PBEsol on r²SCAN+rVV10 geometries gives anatase TiO2 with 1 Bi for Ti and 1 Ta for Ti in 8 formula units (lowest arrangement found, stress-free, space group P1, the ideal anatase cell's axes a ≤ b) (remark: not checked against measurements) an a-axis Born effective charge averaged over the Ta atoms of 8.77 e, an average Born effective charge of Ta along the b axis of 7.06 e, a mean Z*$_{cc}$(Ta) of 7.58 e, an a-axis Born effective charge averaged over the O atoms of -3.17 e, an average Born effective charge of O along the b axis of -3.06 e and a mean Z*$_{cc}$(O) of -2.78 e.